{"compound": "SrLaAg2Ga2", "space_group": "P-3m1", "method": "r²SCAN", "volume [Å³ per atom]": 25.2}
{"compound": "TaRu3 intermetallic", "space_group": "#139", "method": "r²SCAN", "basal-plane resistivity due to electron-phonon scattering at room temperature [μΩ·cm]": 19.09, "phonon-induced electrical resistivity in the c direction at room temperature [μΩ·cm]": 17.43, "electron-phonon mass enhancement parameter λ": 0.781, "electronic mean free path at room temperature [nm]": 3.723}
{"compound": "strontium scandium oxide (Sr2Sc2O5)", "space_group": "#123", "method": "PBEsol", "modulus of rigidity (Hill average) [GPa]": 30.31, "polycrystalline Young's modulus (Hill) [GPa]": 83.95, "C11 [GPa]": 175.9, "C12 [GPa]": 172.2, "C13 [GPa]": 66.87}
{"compound": "sodium calcium scandium fluoride (NaCaScF6)", "space_group": "#143", "method": "PET-MAD-S 1.6 (machine-learned potential)", "heat of formation [eV per atom]": -3.99}
{"compound": "Ti3Pd5 intermetallic", "space_group": "#123", "system": "under biaxial strain of +1.5% in the (001) plane", "method": "MEAM (force field)", "volume [Å³ per atom]": 15.4}
{"compound": "ZrPdGeSi", "space_group": "Pmn21", "system": "on the lattice of ZrNiGeSi", "method": "r²SCAN", "average nearest-neighbour interatomic distance [Å]": 2.510, "mean distance between the palladium site and the 7 closest atoms [Å]": 2.559}
{"compound": "Pb3Sn3S2Se4", "space_group": "#164", "method": "PET-OMAD-S (machine-learned potential)", "volume [Å³ per atom]": 26.4}
{"compound": "Mn2C", "space_group": "I4/mcm", "method": "r²SCAN", "near-Fermi-level density of states (DOS, window half-width ≈ 0.4 eV) [states/eV per atom]": 0.631, "spin polarization ratio near the Fermi energy [%]": 22.17, "highest phonon frequency at q = 0 for the cell used in the calculation [cm^-1]": 406.9, "maximum site-projected spin moment [Bohr magnetons]": 2.672}
{"compound": "magnesium mercury sulfide (MgHgS2)", "space_group": "#26", "method": "PBEsol", "remark": "doubtful", "static dielectric constant": 11.3}
{"compound": "calcium gold copper silicide (CaAuCuSi2)", "space_group": "#22", "method": "r2SCAN+D3(BJ)", "computed band-gap energy [eV]": 0.00}
{"compound": "lanthanum nitride (LaN)", "space_group": "#194", "method": "r2SCAN0", "computed band-gap energy [eV]": 2.14}
{"compound": "indium chloride (InCl)", "space_group": "#63", "system": "under biaxial strain of +1.5% in the (001) plane", "method": "DD-RSH-CAM", "computed direct band gap [eV]": 2.216}
{"compound": "lithium zirconium phosphide (Li2ZrP2)", "space_group": "#164", "method": "HSE06", "volume [Å³ per atom]": 16.9}
{"compound": "ZrTiZnIn", "space_group": "P4mm", "method": "TPSS", "volume [Å³ per atom]": 18.3}
{"compound": "magnesium zinc selenide (MgZn3Se4)", "space_group": "#156", "method": "LDA", "effective mass of electrons [m₀]": 0.10}
{"compound": "V6Mo3Al2Zn intermetallic", "space_group": "#71", "method": "r²SCAN", "remark": "without LO-TO splitting", "highest phonon wavenumber at q = 0 (without LO–TO splitting) [cm^-1]": 373}
{"compound": "TiNb2Al9 intermetallic", "space_group": "#69", "method": "PET-MAD-S 1.6 (machine-learned potential)", "K0 [GPa]": 114}
{"compound": "FeCoNi3", "space_group": "Cm", "method": "HSE06", "remark": "doubtful: the cell isn't fully relaxed", "volume [Å³ per atom]": 12.0}
{"compound": "In4PAsSb2", "space_group": "#160", "method": "r²SCAN", "volume [Å³ per atom]": 31.1}
{"compound": "zirconium molybdenum tungsten nitride (ZrMoW2N2)", "space_group": "#38", "method": "optPBE-vdW", "heat of formation [eV per atom]": -0.44}
{"compound": "Ga3NP2", "space_group": "#119", "system": "-2% axial strain in the [001] direction", "method": "PBEsol", "volume [Å³ per atom]": 16.7}
{"compound": "AlGeP", "space_group": "#156", "method": "PBEsol", "remark": "without LO-TO splitting", "highest phonon wavenumber at q = 0 (without LO–TO splitting) [cm^-1]": 432}
{"compound": "barium lanthanum telluride (BaLaTe2)", "space_group": "#123", "method": "HSE06", "computed band-gap energy [eV]": 0.00}
{"compound": "ScIrFeGa", "space_group": "F-43m", "method": "HSE06", "remark": "doubtful: the run may have ended in a false, metastable or unconverged electronic or spin state; without LO-TO splitting", "highest phonon wavenumber at q = 0 (without LO–TO splitting) [cm^-1]": 295}